SrMg2Ga2N4 (space group P4/m); DFT-r2SCAN; E_f: -0.83 eV atom⁻¹
GaThSbO6 (space group P312); DFT-r2SCAN; density: 7.39 g/cm³; formation energy with respect to competing phases: 21 meV/atom; cohesive energy E_c: 5.73 eV atom⁻¹